First-principles data

Calculations on the reaction O-H* + BuCHCH2 → O-(BuCHCH2·H)* (BuCHCH2 = 1-hexene) on SiOCH model surface of methylated a-SiO2 (2.8 Si-CH3/nm², 1.4 OH/nm²) (1.45 nm² cell) with r2SCAN+rVV10 (remark: this method missed its lab check on barriers; one patch of a glass that a learned potential made; the slab may have a lower form) yield a surface reaction barrier starting from the adsorbed state of 1.85 eV and a TS energy relative to separated reactants of 1.18 eV.

Calculations on the reaction GaCl3(g) → GaCl2* + Cl* (dissociative adsorption) at the two atoms of one dimer (bare Si and bare Si) on Cl/Si(001)-(2×1), Cl-covered everywhere but the reaction site (2.36 nm² cell) with HSE06-D3(BJ)//r2SCAN+rVV10 (remark: r2SCAN+rVV10 missed its lab check on barriers; the saddle may be that of another motion) yield a barrier height referenced to the adsorbed state of 0.47 eV, a transition state energy with respect to the isolated reactants of -0.75 eV and a reverse activation energy of 1.82 eV.

With rev-vdW-DF2//r2SCAN+rVV10, we obtain for the reaction PH3(g) → PH2* + H* (dissociative adsorption) at two bonded surface atoms (bare Ge and bare Ge) on otherwise H-terminated Si(110) (1.25 nm² cell) (remark: r2SCAN+rVV10 missed its lab check on barriers) a barrier height referenced to the adsorbed state of 0.79 eV, a transition state energy with respect to the isolated reactants of 0.05 eV and a reverse activation energy of 1.46 eV.